First-principles data

[GGA-PBEsol] hafnium(IV) silicate (No. 3): mass per unit volume = 4.036 g/cc, mean distance to the closest neighbouring atom = 1.708 Å, lattice parameter along the a axis = 5.704 Å, unit-cell edge length b = 6.165 Å, lattice parameter c = 9.503 Å, interaxial angle β in the conventional cell = 91.93 deg; vs experimental value: HfSiO4 (tetragonal, I41/amd): density 7 g/cm³ (298 K)